We ran r²SCAN on CuInTiS4 (space group Imma) and found that its reflectance at 450 nm is 27 %, its reflectance at 550 nm is 23 %, its reflectance at 633 nm is 33 % and its reflectance at 650 nm is 35 %.
When BaCuAl2 (space group Cmcm) is calculated with r²SCAN, the elastic constant C44 is 21.3 GPa, the elastic constant C55 is 53.9 GPa and the elastic constant C66 is 24.5 GPa.
When CaNiPdAl5 (space group Imm2) is calculated with r²SCAN, the average Bader volume per Ca atom is 14.4 Å^3, the average Bader volume per Ni atom is 30.6 Å^3, the average Bader volume per Pd atom is 34.3 Å^3 and the average Bader volume per Al atom is 12.0 Å^3.
When Cs2Mo3O10 (space group C2/c) is calculated with r2SCAN + spin-orbit coupling, the r²SCAN energy gap with spin-orbit interaction is 3.83 eV.
We ran r²SCAN on Sc2Rh2Zn15 (space group R-3m) and found that its Im ε_inter at ħω = 3 eV is 15 and its Im ε_inter at ħω = 5 eV is 8.3.
When ZrMn2 (space group R-3m) is calculated with r²SCAN, the absorption cross section per unit volume of a small sphere in water from 400 to 700 nm is 14 μm²/μm³ and the absorption cross section per unit volume of a small sphere in water from 700 to 1350 nm is 4.8 μm²/μm³.
When In3Sn (space group P4/mmm) is calculated with r²SCAN, the principal component of the electric field gradient at the tin site is -2.38 ×10²¹ V/m² and the tin electric field gradient (EFG) asymmetry parameter is 0.00.
We ran r2SCAN+rVV10 on Ba4OI6 (space group P6_3mc) and found that its effective mass of electrons in the (001) plane is 2.3 m_e and its electron m* (∥ c) is 1.7 m_e.
We ran r²SCAN on silver fluoroborate (space group Pnma) and found that its a-axis hole mass mh,a is 6.3 m_e and its mh* along b is 19 m_e.
When Nd3Ti3O8Se2 (space group P2_1/m) is calculated with r2SCAN+U (remark: 4f levels left out), the energy above the ground-state hull is 0.0 meV atom⁻¹, the ρ is 5.81 g/cc and the M_tot (excl. 4f) is 0.00 μB per formula unit.
We ran r²SCAN on Pt2AuIn (space group I4/mmm) and found that its real part of the relative permittivity at 633 nm is -2.5 and its imaginary part of the dielectric function at 633 nm is 17.
When BaCaPCl (space group R3m) is calculated with r2SCAN+rVV10 shifted to the HSE06 gap, the calculated excess of the optical onset over the energy gap is 0.17 eV, the direct-transition absorption onset at α = 10 × 10⁴ cm⁻¹ is 2.51 eV, the direct optical absorption coefficient α at λ = 589 nm is 0.00 per μm and the ideal solar cell efficiency η (thickness L = 0.5 μm, direct absorption) is 17.2 %.